Within r2SCAN+rVV10, Hf(NMe2)4 on bare NiO(100) (coverage 0.73 per nm², intact) (remark: no Hubbard U) is found to have a shortest bond from adsorbate Hf to surface Ni of 2.79 Å, a shortest bond from adsorbate N to surface Ni of 2.08 Å, a shortest bond from adsorbate Hf to surface O of 2.18 Å, a largest change in Hf-N bond length on adsorption of 0.144 Å, a largest change in C-N bond length on adsorption of 0.020 Å and a largest change in C-H bond length on adsorption of -0.014 Å.